Formula; Case; Theory; Remark; Result
OH-terminated amorphous SiO₂ (4.1 OH nm⁻²); reaction O-H* + Ge2H6 → O-GeH3* + GeH4, 1.45 nm² cell; r2SCAN+rVV10; "one patch of a glass that a learned potential made; the slab has a lower form"; "partial charge of the reacting O atom at the transition state from Bader analysis -1.45 e; partial charge of the reacting H atom at the transition state from Bader analysis 0.53 e"
amorphous Al2O3 with 7.2 OH per nm²; "reaction O-H* + MoO2Cl2 → O-MoO2Cl* + HCl at a full inhibitor layer of 1,3-diisopropylimidazol-2-ylidene (bound by IiPr → IiPr*; 0.9 per nm²), 1.11 nm² cell"; r2SCAN+rVV10; "one patch of a glass that a learned potential made; the slab has a lower form"; "partial charge of the reacting O atom at the transition state from Bader analysis -1.22 e; partial charge of the reacting H atom at the transition state from Bader analysis 0.52 e; partial charge of the reacting Mo atom at the transition state from Bader analysis 2.57 e; partial charge of the reacting Cl atom at the transition state from Bader analysis -0.60 e"
OH-terminated amorphous HfO₂ (6.7 OH nm⁻²); "reaction O-[C4H12NSi]* + Hf(MeCp)2Me2 → O-Hf(MeCp)2Me* + [C4H12NSi]Me (Hf(MeCp)2Me2 = dimethylbis(methylcyclopentadienyl)hafnium) at a full inhibitor layer of bis(dimethylamino)dimethylsilane (bound by SiMe2(NMe2)2 + H* → SiC4H12N* + C2H7N; 1.7 per nm²), less one molecule per cell,, 1.19 nm² cell"; r2SCAN+rVV10; "an unconfirmed saddle; one patch of a glass that a learned potential made; other bonds change too"; "partial charge of the reacting O atom at the transition state from Bader analysis -1.54 e; partial charge of the reacting Si atom at the transition state from Bader analysis 2.97 e; partial charge of the reacting Hf atom at the transition state from Bader analysis 2.20 e; partial charge of the reacting C atom at the transition state from Bader analysis -0.53 e"